Computed values

Compound; Case; Method; Remark; Initial-state contribution to the O 1s binding energy shift from the average over O atoms in the defect-free film [eV]; Initial-state contribution to the O 1s binding energy shift, referenced to the same atom with no defect present [eV]
non-crystalline In–Ga–Zn oxide with [In]:[Ga]:[Zn] = 1:3:2; "O atom (bonded to 2 Ga and 1 Zn; 2.77 Å from the defect) at interstitial H (charge -1; as H on metal; nearest metals Zn at 1.6 Å, Ga at 2.2 Å, Zn at 2.7 Å, Ga at 2.9 Å and In at 3.0 Å)"; r2SCAN; "not checked against measurements; a learned potential made the glass; usually not the lowest form at this charge; without the cell's charged background, about 0.2 eV higher per unit of positive charge; with the core hole its sign may differ"; -0.44; 0.01
amorphous InGaZnO4; "O atom (bonded to 3 In and 1 Zn; 2.91 Å from the defect) at interstitial H (charge -1; as a hydroxyl; nearest metals In at 2.5 Å, In at 2.5 Å, In at 2.6 Å, Zn at 2.9 Å and Ga at 3.1 Å)"; r2SCAN; "not checked against measurements; a learned potential made the glass; metals trap two of the electrons, and in HSE06 such forms are almost never as stable as charge +1; includes a lasting rearrangement of the glass; without the cell's charged background, about 0.2 eV higher per unit of positive charge; with the core hole its sign may differ"; 0.13; 0.05